DFT results

| compound | symmetry | system | theory | remark | result |
|---|---|---|---|---|---|
| Nb2Se8ICl | P1 | - | rev-vdW-DF2 | - | ΔE_f -0.58 eV/atom |
| HfCrS2Te2 | P2/m | - | DFT-LDA | - | net magnetic moment μ 0.41 μB/atom |
| ordered Cd0.5Zn0.5S | P3m1 | neutral Zn vacancy (site 1 of 3), 36-atom supercell | GGA-PBEsol | - | mean radial shift ⟨Δr⟩ of the defect's first neighbours (negative if inward) -0.008 Å; maximum displacement of a host atom from its unrelaxed position 0.276 Å |
| LiSi2As3 | Imm2 | - | PET-MAD-S 1.6 (machine-learned potential) | - | Voigt–Reuss–Hill shear modulus 29.78 GPa; E_Hill 74.98 GPa; Poisson's ratio ν_H in the Hill approximation 0.259; v_L (polycrystal) 4.978 km s⁻¹; v_t (polycrystal) 2.839 km s⁻¹; Debye temperature derived from elastic moduli 337.5 K |
| HgZn3STe3(11-20) | P3m1 | slab thickness = 6.4 Å | HSE12s | - | calculated lowest direct band-gap energy E_dir 2.482 eV |
| ScSeS(0 0 1) | C2/m | slab thickness = 10.1 Å | GGA-PBEsol | - | surface energy 0.34 J/m2 |
| BaWO4 | C2/c | Co substituting for W, 1 in 4 | mBEEF | doubtful | calculated max. energy gap near E_F 1.987 eV |
| Ti3Se4 | C2/m | (010) surface, 6.9 Å film | GGA-PBEsol | - | surface energy 0.91 J/m2 |
| TaWGeSi3 | P4mm | Nb incorporated on the W sublattice, 1 out of 4 | GGA-PBEsol | - | electronic DOS in a window of about ±0.4 eV centered on the Fermi energy 0.252 states/eV per atom |
| La4H11F | Cm | - | PET-MAD-S 1.6 (machine-learned potential) | - | cell volume per atom 12.5 Å³ per atom |
| Hf4Zr4MoW3Ir4 | P-43m | - | PET-MAD-S 1.6 (machine-learned potential) | - | bulk modulus K 161 GPa |
| Au8AgIn2(0 0 1) | Immm | slab thickness = 17.7 Å | GGA-PBEsol | - | electronic DOS in a window of about ±0.2 eV centered on the Fermi energy 0.330 states/eV per atom |
| Heusler TiCu2Al | - | - | MN12-L | - | electronic DOS in a window of about ±0.4 eV centered on the Fermi energy 0.392 states/eV per atom |
| Ag3NO3Se | R3c | I incorporated on the Se sublattice, 1 out of 4 | MACE-MPA-0 (machine-learned potential) | - | substitution energy E_sub 1.98 eV |
| SrLa2S2F4(1 0 0) | I4/mmm | slab thickness = 4.0 Å | MS0 | - | electron affinity χ 1.84 eV |
| K2NaIrH6 | Fm-3m | Cd substituting for Ir, 1 in 4 | r²SCAN | - | total magnetization of the cell 1 μB; largest single-site spin moment (m_max) 0.107 μB |
| CoNiCu2 | C2/m | - | BEEF-vdW | - | electronic DOS in a window of about ±0.4 eV centered on the Fermi energy 1.068 states/eV per atom; spin polarization P close to the Fermi level -66.14 %; largest single-site spin moment (m_max) 1.670 μB |
| Ti2Ta(10-11) | P6/mmm | slab thickness = 9.1 Å | r²SCAN | doubtful: the cells may differ in a second way, such as a distortion that only some of them made, so their differences needn't come from the stated change | surface energy 2.25 J/m2 |
| CaSi2O5 | P-1 | Sb incorporated on the Si sublattice (site 5 of 5), 1 out of 8 | r2SCAN+D3(BJ) | - | total magnetization of the cell 1 μB; largest single-site spin moment (m_max) 0.236 μB |
| Sr2HfTe4(0 1 0) | Pbam | slab thickness = 19.7 Å | r²SCAN | - | surface energy 0.50 J/m2 |
| Ta2NbV3N6 | P-6 | neutral Ta vacancy (site 2 of 2), vs. pure elements, 36 atoms/cell | r²SCAN | - | formation energy 4.83 eV |
| Ga2Al2BAs5(11-20) | R3m | slab thickness = 3.9 Å | HSE | - | ionization potential 5.84 eV |
| Mn3CoSi | P213 | (001) surface, 6.0 Å film | HSE | - | net magnetic moment μ 2.60 μB/atom |
| ScMo5 | Cmmm | neutral antisite Sc on the Mo sublattice (next to 6 Mo and 2 Sc), 36-atom supercell | GGA-PBEsol | - | electronic DOS in a window of about ±0.4 eV centered on the Fermi energy 0.713 states/eV per atom |